Relaxed structures from a DFT study of these cases:
- an O vacancy with added 2 H near the interface of SiO2 on Si0.5Ge0.5(001) strained to Si
- an O vacancy near the interface of SiO2 on Si0.5Ge0.5(001) strained to Si

They can include metastable forms and reference structures, such as a clean host or a free molecule. Learned potentials proposed many of the starting structures, and made any amorphous part.

A periodic cell (Ge44H8O68Si89, charge -2), relaxed in r2SCAN:
209
Lattice="10.8886 0 0 0 10.8886 0 0.5626 0.159 30.5215" pbc="T T T"
O 2.867 8.142 0.118
O 8.385 2.648 0.25
Si 1.7 7.075 0.615
Si 1.331 1.231 0.741
Si 4.402 4.125 0.667
Si 3.931 9.298 0.65
Si 7.29 1.531 0.791
Si 7.504 7.339 0.791
Si 9.133 9.087 0.769
Si 9.444 3.757 0.875
Si 2.795 5.372 1.88
Si 8.312 5.471 2.009
Ge 0.138 8.221 1.978
Ge 5.617 8.215 1.96
Si 2.811 10.851 2.021
Ge 5.727 2.783 2.076
Si 8.276 10.795 2.132
Ge 0.098 2.602 2.204
Ge 4.2 6.743 3.324
Ge 4.217 1.365 3.379
Si 1.539 4.054 3.406
Ge 9.711 6.772 3.442
Si 1.496 9.527 3.45
Si 7.036 4.141 3.493
Si 6.883 9.529 3.499
Ge 9.606 1.237 3.59
Si 2.888 2.746 4.797
Ge 5.564 5.405 4.845
Si 2.874 8.151 4.752
Si 8.306 8.175 4.793
Si 8.317 2.75 4.872
Ge 0.171 5.361 4.86
Ge 0.146 10.775 4.947
Ge 5.532 10.862 4.885
Ge 1.56 1.354 6.239
Si 4.2 4.051 6.246
Ge 1.576 6.782 6.225
Ge 6.993 6.8 6.237
Si 4.151 9.473 6.233
Ge 6.968 1.365 6.261
Si 9.665 4.034 6.276
Si 9.606 9.448 6.285
Si 2.872 5.378 7.637
Si 8.299 5.369 7.619
Ge 0.149 8.14 7.645
Ge 5.581 8.187 7.638
Si 2.839 10.809 7.633
Si 8.284 10.826 7.641
Ge 0.162 2.716 7.671
Ge 5.583 2.742 7.665
Ge 4.181 1.312 9.027
Ge 9.643 6.731 9.036
Ge 9.625 1.316 9.064
Si 1.57 4.039 9.054
Si 6.997 4.059 9.058
Ge 4.194 6.777 9.056
Si 1.514 9.494 9.054
Si 6.958 9.516 9.059
Ge 11.061 5.345 10.441
Si 8.307 8.149 10.39
Si 2.857 8.182 10.449
Si 2.884 2.697 10.453
Si 8.311 2.728 10.47
Ge 5.602 5.377 10.456
Ge 5.553 10.837 10.458
Ge 11.014 10.8 10.476
Si 4.226 4.023 11.85
Ge 1.553 6.749 11.848
Ge 7.002 6.791 11.843
Si 9.599 9.439 11.834
Ge 1.558 1.301 11.866
Ge 6.932 1.357 11.874
Si 9.704 4.02 11.864
Si 4.157 9.525 11.871
Si 2.918 5.362 13.225
Si 8.38 5.402 13.197
Ge 10.979 8.096 13.226
Ge 5.58 8.203 13.214
Si 8.224 10.755 13.186
Ge 11.078 2.682 13.284
Si 2.833 10.811 13.34
Ge 5.56 2.75 13.355
Ge 9.628 1.161 14.536
Si 1.611 4.06 14.648
Si 7.106 4.108 14.617
Ge 4.283 6.757 14.631
Si 1.474 9.36 14.644
Ge 9.619 6.757 14.739
Si 6.906 9.508 14.687
Ge 4.127 1.357 14.795
Si 8.379 2.648 15.906
Ge 5.965 5.64 16.006
Si 2.838 8.036 16.023
Si 10.93 10.634 15.96
Ge 11.112 5.363 16.055
Si 8.272 8.226 16.098
Si 3.033 2.978 16.203
Ge 5.569 10.868 16.153
O 1.076 0.842 16.618
Si 10.064 3.591 17.213
Si 4.437 4.493 17.227
Si 7.224 1.233 17.346
Si 3.973 9.55 17.365
Si 1.524 6.734 17.483
Si 9.319 9.792 17.458
H 3.536 5.603 17.584
Si 0.803 2.003 17.71
O 2.294 2.668 17.698
O 8.327 0.145 17.839
Ge 6.936 7.119 17.754
H 3.039 10.469 18.077
O 0.553 7.838 18.225
H 9.635 4.002 18.564
O 6.787 2.014 18.718
O 5.052 3.987 18.665
H 2.06 5.999 18.652
Si 5.343 8.504 18.882
O 9.464 9.145 18.99
O 0.351 1.234 19.07
Si 6.343 3.397 19.41
Si 10.374 7.875 19.421
O 7.585 4.446 19.499
O 9.565 6.462 19.517
Si 7.989 6.021 19.672
O 5.96 9.788 19.742
O 4.753 7.49 20.059
Si 10.931 1.249 20.643
O 5.86 3.089 20.912
O 11.077 8.195 20.854
O 9.341 1.165 21.004
O 0.655 2.618 21.217
Si 5.664 10.371 21.223
O 4.678 0.76 21.293
O 7.726 6.335 21.27
O 0.73 10.808 21.288
O 3.262 2.926 21.539
Si 4.57 7.65 21.662
Si 4.731 2.313 21.752
O 1.618 4.954 21.917
Si 10.972 9.444 21.879
O 7.061 10.849 21.857
O 3.043 7.259 22.031
Si 8.613 0.232 22.122
Si 1.795 3.334 22.093
O 4.943 9.178 22.068
O 9.395 9.704 22.174
O 5.513 6.657 22.516
Si 7.015 6.1 22.705
Si 2.344 6.055 22.851
O 6.995 4.537 23.159
O 5.22 2.499 23.291
O 0.834 9.114 23.262
O 8.743 0.957 23.555
O 1.537 2.827 23.604
O 3.485 5.223 23.641
O 7.708 6.948 23.903
O 1.341 6.654 23.961
Si 6.215 3.48 24.119
H 1.995 3.236 24.346
Si 0.679 8.042 24.458
O 10.025 7.752 24.753
Si 8.112 1.195 25.014
O 7.222 2.547 24.968
O 5.353 4.342 25.184
Si 3.935 5.103 25.18
Si 8.599 7.21 25.229
O 7.214 10.787 25.439
O 2.762 4.195 25.841
O 4.062 6.565 25.838
O 1.377 8.605 25.782
O 9.352 1.434 26.021
O 8.762 5.808 26.036
O 7.976 8.356 26.198
O 5.457 8.819 26.223
Si 6.9 9.546 26.449
H 2.834 10.586 26.359
O 0.787 2.669 26.682
Si 4.563 7.654 26.934
Si 2.152 9.427 26.944
Si 10.179 2.221 27.162
Si 2.059 3.55 27.151
O 9.382 3.6 27.491
Si 8.999 5.181 27.518
O 3.263 8.393 27.557
O 3.154 2.606 27.86
O 5.31 4.154 27.93
O 6.933 10.168 27.944
O 5.431 6.83 28.03
O 1.092 9.944 28.047
O 1.645 4.764 28.115
O 10.216 6.021 28.206
O 5.412 1.444 28.253
O 7.622 5.348 28.336
O 10.358 1.167 28.377
Si 4.606 2.815 28.545
Si 6.04 5.443 28.624
Si 6.176 0.227 29.028
Si 0.603 5.522 29.096
Si 11.037 10.753 29.094
O 9.932 9.738 29.703
O 1.422 6.72 29.797
O 5.106 10.206 29.831
H 7.754 7.263 29.881
O 7.261 0.923 29.986
O 4.47 3.113 30.124
O 10.916 4.453 30.141
O 5.765 5.373 30.218
H 2.467 2.309 30.281
O 0.999 0.339 30.367

A periodic cell (Ge44H8O68Si89), relaxed in r2SCAN:
209
Lattice="10.8886 0 0 0 10.8886 0 0.5626 0.159 30.5215" pbc="T T T"
O 2.866 8.153 0.134
O 8.381 2.663 0.253
Si 4.398 4.143 0.634
Si 1.693 7.08 0.588
Si 3.936 9.315 0.625
Si 1.317 1.235 0.707
Si 9.138 9.098 0.742
Si 7.285 1.54 0.765
Si 9.45 3.778 0.839
Si 7.501 7.344 0.753
Si 2.801 5.391 1.869
Ge 5.623 8.224 1.938
Ge 5.723 2.796 2.049
Si 8.315 5.492 1.988
Ge 0.139 8.228 1.96
Si 2.813 10.873 1.999
Si 8.282 10.816 2.114
Ge 0.11 2.63 2.175
Ge 4.21 6.759 3.303
Ge 4.22 1.381 3.354
Si 1.538 4.079 3.395
Ge 9.715 6.786 3.422
Si 1.493 9.548 3.425
Si 7.027 4.157 3.467
Si 6.882 9.547 3.48
Ge 9.626 1.258 3.555
Si 2.881 8.171 4.735
Si 2.894 2.758 4.784
Si 8.327 2.761 4.848
Ge 0.174 5.393 4.846
Ge 5.564 5.429 4.825
Si 8.31 8.186 4.788
Ge 0.152 10.804 4.925
Ge 5.534 10.893 4.865
Ge 1.555 1.378 6.221
Ge 6.968 1.391 6.237
Si 4.207 4.074 6.226
Ge 1.573 6.813 6.205
Ge 6.98 6.819 6.219
Si 4.159 9.505 6.212
Si 9.669 4.062 6.252
Si 9.618 9.478 6.263
Si 2.881 5.416 7.62
Si 8.306 5.402 7.615
Ge 0.155 8.165 7.635
Ge 5.582 8.21 7.627
Si 2.846 10.848 7.622
Si 8.295 10.863 7.627
Ge 0.165 2.739 7.66
Ge 5.594 2.765 7.654
Ge 4.193 1.345 9.013
Si 1.569 4.077 9.034
Ge 4.208 6.797 9.043
Ge 9.656 6.761 9.024
Si 1.515 9.526 9.041
Si 6.958 9.55 9.039
Ge 9.635 1.343 9.053
Si 6.993 4.088 9.056
Si 2.898 2.74 10.433
Ge 11.061 5.381 10.429
Si 2.862 8.198 10.434
Si 8.306 8.174 10.379
Ge 5.568 10.883 10.449
Si 8.313 2.744 10.47
Ge 5.606 5.413 10.459
Ge 11.024 10.843 10.466
Ge 1.57 1.354 11.836
Si 9.706 4.055 11.848
Ge 1.543 6.786 11.837
Ge 7.005 6.823 11.842
Si 4.188 9.541 11.841
Si 9.598 9.482 11.809
Ge 6.918 1.398 11.887
Si 4.234 4.06 11.859
Si 2.917 5.411 13.231
Si 8.381 5.424 13.199
Ge 10.963 8.127 13.206
Ge 5.589 8.223 13.219
Si 8.226 10.794 13.182
Ge 11.091 2.721 13.265
Si 2.874 10.863 13.276
Ge 5.559 2.792 13.389
Ge 9.624 1.237 14.502
Si 1.474 9.452 14.545
Si 1.599 4.108 14.648
Ge 4.253 6.82 14.64
Si 7.09 4.182 14.661
Ge 9.616 6.784 14.722
Si 6.912 9.532 14.688
Ge 4.122 1.36 14.802
Si 8.377 2.66 15.933
Si 10.955 10.72 15.869
Si 2.797 8.161 15.962
Ge 11.094 5.405 16.054
Ge 5.857 5.705 16.078
Si 8.254 8.209 16.093
Si 2.978 2.984 16.214
Ge 5.61 10.895 16.181
O 1.073 0.907 16.594
H 5.84 2.767 16.646
Si 4.914 3.865 17.069
Si 10.059 3.626 17.219
Si 7.33 1.18 17.426
Si 1.747 6.619 17.37
Si 3.984 9.585 17.359
Si 9.442 9.736 17.366
Si 0.778 2.033 17.727
O 2.253 2.735 17.707
H 2.821 5.691 17.823
Ge 6.941 7.134 17.805
O 8.425 10.924 17.877
H 3.061 10.526 18.056
H 9.618 4.05 18.557
O 5.133 3.924 18.697
O 1.085 7.267 18.717
O 9.959 8.981 18.731
O 6.944 1.966 18.815
Si 5.331 8.532 18.901
O 11.219 1.225 19.055
Si 6.429 3.347 19.488
O 7.632 4.441 19.545
O 9.607 6.427 19.509
Si 10.626 7.699 19.476
Si 8.037 6.015 19.71
O 5.926 9.831 19.74
O 4.733 7.514 20.052
Si 10.943 1.246 20.644
O 9.354 1.189 21.009
O 5.917 3.054 20.972
O 11.051 8.156 20.967
O 0.702 2.612 21.179
Si 5.655 10.391 21.244
O 4.658 0.769 21.339
O 7.758 6.36 21.286
O 0.727 10.789 21.266
O 3.297 2.976 21.533
Si 4.564 7.657 21.663
Si 4.739 2.323 21.795
O 7.063 10.879 21.839
O 1.612 4.97 21.907
Si 10.959 9.458 21.922
O 3.036 7.281 22.027
Si 8.609 0.27 22.13
Si 1.814 3.352 22.076
O 4.964 9.177 22.076
O 9.383 9.739 22.191
O 5.511 6.642 22.481
Si 7.015 6.11 22.711
Si 2.332 6.075 22.842
O 7.005 4.547 23.164
O 5.208 2.522 23.336
O 0.819 9.17 23.317
O 8.722 1.011 23.554
O 1.549 2.828 23.579
O 3.477 5.248 23.634
O 1.331 6.681 23.95
O 7.677 6.973 23.911
Si 6.217 3.509 24.142
H 2.007 3.231 24.324
Si 0.665 8.055 24.475
O 10.009 7.753 24.744
Si 8.098 1.222 25.021
O 7.215 2.579 25.006
O 5.361 4.398 25.19
Si 3.928 5.131 25.17
Si 8.584 7.224 25.226
O 7.204 10.805 25.427
O 2.768 4.199 25.825
O 4.03 6.589 25.843
O 1.346 8.579 25.826
O 9.339 1.434 26.035
O 8.741 5.817 26.031
O 7.972 8.37 26.203
O 5.45 8.836 26.208
H 2.803 10.591 26.327
Si 6.894 9.56 26.428
O 0.78 2.679 26.669
Si 4.554 7.677 26.924
Si 2.143 9.435 26.942
Si 2.054 3.56 27.125
Si 10.175 2.235 27.156
O 9.381 3.614 27.497
Si 8.989 5.192 27.505
O 3.27 8.426 27.571
O 3.141 2.616 27.854
O 5.3 4.17 27.927
O 6.928 10.181 27.93
O 5.428 6.851 28.022
O 1.645 4.779 28.091
O 1.107 9.966 28.069
O 10.203 6.038 28.201
O 5.409 1.466 28.253
O 7.619 5.358 28.343
O 10.364 1.194 28.39
Si 4.592 2.832 28.529
Si 6.034 5.462 28.602
Si 6.174 0.241 29.001
Si 0.601 5.536 29.059
Si 11.027 10.767 29.085
O 9.913 9.745 29.685
O 1.419 6.729 29.78
H 7.762 7.277 29.844
O 5.105 10.223 29.818
O 7.261 0.918 29.978
O 4.444 3.131 30.116
O 10.93 4.467 30.123
H 2.445 2.283 30.216
O 5.76 5.395 30.206
O 0.949 0.324 30.406

A periodic cell (Ge44H8O68Si89), relaxed in r2SCAN:
209
Lattice="10.8886 0 0 0 10.8886 0 0.5626 0.159 30.5215" pbc="T T T"
O 2.861 8.171 0.13
O 8.375 2.682 0.247
Si 4.401 4.138 0.628
Si 1.687 7.094 0.572
Si 3.93 9.33 0.633
Si 1.325 1.244 0.692
Si 7.289 1.546 0.756
Si 9.438 3.8 0.839
Si 7.503 7.362 0.764
Si 9.146 9.108 0.759
Si 2.805 5.407 1.851
Ge 5.626 8.25 1.943
Si 2.821 0.013 2.003
Ge 5.736 2.81 2.046
Si 8.317 5.514 2.003
Ge 0.152 8.245 1.965
Si 8.295 10.839 2.116
Ge 0.115 2.65 2.157
Ge 4.208 6.783 3.296
Ge 4.233 1.412 3.357
Si 1.545 4.105 3.381
Ge 9.726 6.812 3.427
Si 1.501 9.579 3.426
Si 7.03 4.179 3.472
Si 6.892 9.577 3.48
Ge 9.635 1.291 3.554
Si 2.897 8.211 4.735
Si 2.916 2.808 4.778
Ge 0.198 5.429 4.844
Ge 5.571 5.465 4.821
Si 8.329 8.226 4.788
Ge 5.557 0.046 4.866
Si 8.347 2.799 4.853
Ge 0.17 10.847 4.926
Ge 1.584 1.431 6.207
Ge 6.991 1.432 6.244
Si 4.221 4.127 6.241
Ge 1.589 6.861 6.206
Ge 6.993 6.857 6.205
Si 4.181 9.551 6.21
Si 9.695 4.106 6.252
Si 9.637 9.523 6.267
Si 2.902 5.487 7.635
Si 8.333 5.458 7.603
Ge 0.182 8.221 7.643
Ge 5.614 8.26 7.615
Si 2.881 10.918 7.612
Si 8.327 10.912 7.638
Ge 0.21 2.796 7.653
Ge 5.629 2.823 7.658
Ge 4.228 1.411 9.018
Ge 9.692 1.398 9.042
Si 1.587 4.151 9.045
Ge 9.665 6.823 9.023
Si 1.547 9.61 9.026
Si 6.988 9.588 9.038
Si 7.041 4.147 9.057
Ge 4.236 6.882 9.052
Si 2.943 2.828 10.431
Ge 5.653 5.491 10.441
Ge 11.058 5.451 10.437
Si 8.338 8.235 10.406
Si 2.904 8.326 10.431
Ge 5.614 10.934 10.437
Si 8.396 2.81 10.456
Ge 11.069 10.909 10.479
Ge 7.033 1.418 11.828
Ge 1.611 1.453 11.831
Si 4.296 4.149 11.846
Ge 1.542 6.916 11.771
Si 9.643 9.551 11.832
Si 9.737 4.119 11.9
Ge 7.032 6.876 11.868
Si 4.222 9.664 11.879
Si 2.939 5.578 13.115
Ge 11.005 8.214 13.237
Ge 5.623 8.312 13.223
Si 8.312 10.874 13.233
Si 2.939 0.164 13.318
Ge 0.284 2.804 13.309
Ge 5.712 2.828 13.271
Si 8.371 5.458 13.262
Si 1.517 9.619 14.522
Ge 9.704 1.334 14.586
Si 1.731 4.271 14.583
Ge 4.235 6.923 14.597
Si 7.094 4.15 14.722
Ge 9.643 6.818 14.727
Si 6.951 9.596 14.698
Ge 4.306 1.585 14.803
Si 3.552 3.607 15.95
Si 2.809 8.326 15.924
Si 11.033 10.799 15.948
Ge 5.438 5.34 16
Ge 11.172 5.445 16.028
Si 8.474 2.733 16.066
Si 8.164 8.123 16.099
Ge 5.651 0.099 16.189
O 1.187 0.919 16.757
Si 10.271 3.656 17.307
Si 1.734 6.785 17.3
Si 9.446 9.65 17.344
Si 4.015 9.686 17.369
Si 7.404 1.15 17.459
H 2.954 6.019 17.635
Ge 6.702 6.934 17.702
O 8.433 10.834 17.835
Si 0.883 1.949 17.975
H 3.116 10.618 18.099
Si 3.382 3.513 18.268
O 4.971 3.288 18.585
H 9.81 4.133 18.625
O 2.321 2.319 18.657
O 1.019 7.178 18.722
O 9.946 8.92 18.724
O 7.034 1.797 18.911
Si 5.269 8.471 18.882
O 10.901 1.119 19.069
H 2.975 4.658 19.1
O 7.409 4.356 19.37
O 9.446 6.368 19.391
Si 10.528 7.59 19.448
Si 6.33 3.142 19.452
Si 7.879 5.914 19.605
O 5.953 9.68 19.794
O 4.583 7.458 19.994
Si 10.794 1.095 20.676
O 5.854 2.985 20.974
O 10.903 7.981 20.972
O 9.225 1.051 21.102
O 0.633 2.419 21.228
O 7.668 6.196 21.209
O 0.602 10.617 21.22
O 4.64 0.672 21.312
Si 5.598 10.258 21.276
O 3.244 2.849 21.552
Si 4.441 7.552 21.613
Si 4.7 2.215 21.806
Si 10.861 9.294 21.916
O 1.523 4.796 21.951
O 2.927 7.125 21.979
O 6.969 10.707 21.983
Si 1.749 3.179 22.106
O 4.807 9.072 22.058
Si 8.523 11.002 22.226
O 9.301 9.585 22.255
O 5.435 6.555 22.399
Si 6.934 6.014 22.65
Si 2.254 5.934 22.842
O 6.925 4.464 23.14
O 5.176 2.41 23.344
O 0.786 9.026 23.279
O 8.7 0.875 23.628
O 1.53 2.654 23.616
O 3.439 5.156 23.622
O 7.602 6.887 23.847
O 1.274 6.552 23.965
Si 6.17 3.426 24.137
H 1.97 3.098 24.349
Si 0.604 7.938 24.459
O 9.936 7.663 24.687
O 7.198 2.532 25
Si 8.066 1.169 25.071
O 5.309 4.308 25.187
Si 3.893 5.07 25.16
Si 8.504 7.152 25.169
O 7.143 10.781 25.486
O 2.723 4.171 25.834
O 4.026 6.539 25.808
O 1.251 8.481 25.82
O 8.677 5.762 26.002
O 9.305 1.404 26.083
O 7.898 8.309 26.143
O 5.389 8.815 26.23
H 2.742 10.485 26.241
Si 6.847 9.508 26.447
O 0.76 2.659 26.707
Si 4.506 7.629 26.911
Si 2.076 9.359 26.903
Si 10.151 2.219 27.186
Si 2.042 3.535 27.151
O 9.354 3.6 27.51
Si 8.972 5.181 27.486
O 3.197 8.349 27.542
O 3.152 2.597 27.856
O 5.322 4.144 27.924
O 5.389 6.82 28.011
O 1.069 9.946 28.03
O 6.918 10.109 27.96
O 1.655 4.756 28.125
O 10.214 6.03 28.134
O 5.428 1.445 28.239
O 7.622 5.381 28.349
O 10.351 1.188 28.425
Si 4.609 2.809 28.524
Si 6.032 5.45 28.597
Si 6.182 0.22 29.003
Si 0.591 5.55 29.042
Si 11.032 10.752 29.083
O 9.923 9.738 29.7
O 1.402 6.751 29.765
O 5.093 10.238 29.827
H 7.768 7.293 29.854
O 7.272 0.908 29.973
O 4.466 3.112 30.113
O 10.887 4.512 30.115
H 2.439 2.306 30.206
O 5.759 5.391 30.2
O 0.999 0.303 30.379

A periodic cell (Ge44H8O68Si89, charge +2), relaxed in r2SCAN:
209
Lattice="10.8886 0 0 0 10.8886 0 0.5626 0.159 30.5215" pbc="T T T"
O 2.861 8.135 0.148
O 8.381 2.64 0.265
Si 4.402 4.119 0.603
Si 1.693 7.054 0.569
Si 3.94 9.295 0.608
Si 1.314 1.196 0.679
Si 7.287 1.507 0.747
Si 7.497 7.309 0.74
Si 9.134 9.072 0.718
Si 9.459 3.753 0.825
Si 2.813 5.369 1.87
Ge 5.625 8.194 1.934
Ge 5.714 2.764 2.038
Si 8.315 5.465 1.992
Ge 0.132 8.201 1.955
Si 2.814 10.85 1.998
Si 8.291 10.787 2.118
Ge 0.124 2.6 2.165
Ge 4.221 1.357 3.347
Ge 4.213 6.737 3.295
Si 1.542 4.051 3.38
Si 7.021 4.122 3.448
Ge 9.717 6.761 3.417
Si 1.493 9.518 3.408
Ge 9.634 1.239 3.541
Si 6.884 9.518 3.469
Si 2.892 2.732 4.797
Ge 0.18 5.364 4.848
Ge 5.569 5.407 4.832
Si 2.88 8.143 4.753
Si 8.311 8.159 4.803
Si 8.323 2.734 4.86
Ge 0.153 10.773 4.931
Ge 5.537 10.868 4.867
Ge 1.554 1.344 6.219
Ge 6.964 1.359 6.239
Si 9.673 4.039 6.246
Si 4.209 4.053 6.224
Ge 1.573 6.777 6.211
Ge 6.981 6.788 6.222
Si 4.165 9.483 6.211
Si 9.618 9.455 6.268
Si 8.315 5.377 7.638
Ge 5.579 8.18 7.646
Si 2.851 10.82 7.647
Ge 0.163 2.708 7.676
Ge 5.59 2.739 7.674
Si 2.886 5.388 7.654
Ge 0.158 8.133 7.657
Si 8.294 10.839 7.658
Ge 4.189 1.324 9.027
Si 1.566 4.04 9.047
Ge 9.66 6.735 9.044
Ge 9.638 1.322 9.069
Si 6.994 4.063 9.061
Ge 4.209 6.78 9.063
Si 1.516 9.496 9.052
Si 6.953 9.518 9.053
Si 8.308 8.148 10.415
Si 2.887 2.701 10.479
Si 8.314 2.725 10.501
Ge 5.613 5.392 10.489
Ge 11.068 5.351 10.468
Si 2.858 8.175 10.48
Ge 11.027 10.815 10.499
Ge 5.559 10.854 10.481
Si 9.607 9.453 11.84
Ge 1.555 1.315 11.883
Ge 6.921 1.371 11.89
Si 4.23 4.039 11.867
Si 9.706 4.029 11.883
Ge 1.546 6.755 11.872
Ge 7.006 6.802 11.869
Si 4.166 9.534 11.882
Si 8.227 10.774 13.208
Ge 11.075 2.68 13.334
Si 2.926 5.379 13.276
Si 8.395 5.421 13.251
Ge 10.972 8.098 13.262
Ge 5.583 8.207 13.252
Ge 5.56 2.76 13.391
Si 2.838 10.827 13.37
Ge 9.616 1.176 14.565
Si 1.611 4.064 14.685
Si 7.097 4.128 14.651
Ge 4.288 6.775 14.665
Si 1.469 9.374 14.66
Si 6.914 9.519 14.704
Ge 4.135 1.359 14.812
Ge 9.636 6.766 14.792
Si 8.382 2.671 15.945
Si 10.931 10.656 15.996
Ge 11.133 5.366 16.121
Ge 5.957 5.659 16.058
Si 2.837 8.055 16.053
Si 8.273 8.24 16.141
Si 3.038 2.962 16.247
Ge 5.573 10.872 16.176
O 1.076 0.894 16.586
Si 10.068 3.601 17.269
Si 4.42 4.495 17.266
Si 7.21 1.258 17.373
Si 3.972 9.57 17.388
H 3.453 5.58 17.529
Si 1.532 6.774 17.541
Si 9.32 9.816 17.507
Si 0.804 1.998 17.75
O 2.297 2.664 17.725
O 8.322 0.172 17.832
Ge 6.938 7.141 17.791
H 3.022 10.508 18.049
O 0.518 7.872 18.212
H 9.626 4.019 18.609
O 6.737 2.049 18.705
O 5.027 4.038 18.705
H 2.097 6.085 18.721
Si 5.335 8.528 18.922
O 9.448 9.162 19.017
O 11.216 1.173 19.052
Si 6.322 3.424 19.445
O 7.575 4.462 19.47
O 9.564 6.477 19.503
Si 10.371 7.894 19.452
Si 8.001 6.021 19.702
O 5.952 9.818 19.74
O 4.745 7.497 20.057
Si 10.94 1.24 20.649
O 5.865 3.101 20.936
O 11.092 8.208 20.861
O 9.352 1.164 21.005
O 0.681 2.632 21.13
Si 5.669 10.384 21.245
O 4.686 0.772 21.3
O 7.727 6.336 21.275
O 0.752 10.812 21.295
O 3.27 2.94 21.534
Si 4.562 7.652 21.674
Si 4.728 2.32 21.778
O 1.615 4.964 21.887
Si 10.994 9.454 21.905
O 7.078 10.845 21.853
O 3.034 7.265 22.022
Si 8.627 0.234 22.134
Si 1.789 3.344 22.059
O 4.95 9.178 22.064
O 9.416 9.71 22.185
O 5.509 6.648 22.5
Si 7.007 6.095 22.716
Si 2.34 6.052 22.838
O 6.999 4.532 23.16
O 5.219 2.501 23.311
O 0.857 9.112 23.28
O 8.749 0.968 23.56
O 1.487 2.821 23.554
O 3.487 5.217 23.618
O 7.695 6.955 23.9
O 1.348 6.643 23.961
Si 6.221 3.482 24.131
H 1.96 3.199 24.302
Si 0.684 8.026 24.462
O 10.026 7.74 24.739
Si 8.103 1.192 25.014
O 7.224 2.55 24.987
O 5.359 4.357 25.188
Si 3.931 5.097 25.155
Si 8.602 7.204 25.215
O 7.202 10.78 25.422
O 2.765 4.17 25.811
O 4.034 6.552 25.84
O 1.361 8.575 25.807
O 9.329 1.401 26.05
O 8.758 5.796 26.021
O 7.982 8.342 26.198
O 5.455 8.803 26.199
H 2.816 10.585 26.343
Si 6.899 9.528 26.411
O 0.78 2.646 26.663
Si 4.555 7.648 26.91
Si 2.156 9.416 26.932
Si 2.056 3.527 27.105
Si 10.175 2.209 27.15
O 9.391 3.592 27.507
Si 8.995 5.169 27.491
O 3.275 8.4 27.566
O 3.143 2.586 27.844
O 5.307 4.144 27.926
O 6.931 10.143 27.923
O 5.424 6.829 28.024
O 1.652 4.74 28.089
O 1.116 9.932 28.072
O 10.204 6.016 28.205
O 5.419 1.445 28.259
O 7.627 5.341 28.337
O 10.374 1.176 28.4
Si 4.592 2.808 28.511
Si 6.042 5.442 28.583
Si 6.182 0.21 28.98
Si 0.607 5.506 29.039
Si 11.029 10.738 29.068
O 9.909 9.716 29.674
O 1.427 6.698 29.774
H 7.761 7.231 29.835
O 5.111 10.202 29.817
O 7.27 0.874 29.978
O 4.43 3.109 30.106
O 10.942 4.451 30.129
H 2.44 2.238 30.184
O 5.774 5.37 30.199
O 0.935 0.275 30.419
